crystal  system  theory  remark  mean length of the stretching bonds [Å]  Cartesian force constant between the bond's two atoms (along the bond) [eV/Å²]  hydrogen-bond length from H to Se [Å]
α-cristobalite SiO2(101) with 4.9 single silanols per nm²  band of the O-H stretch of weakly hydrogen-bonded OH bonded to Si (one mode per cell) at the reacting site after the step O-HfCl3* + H2Se → O-HfCl2(SeH)* + HCl (earlier: HfCl4 binds at O-H and loses Cl as HCl), 1.6 nm² cell  r2SCAN+rVV10  the product may have lower forms  0.980  40.0  2.34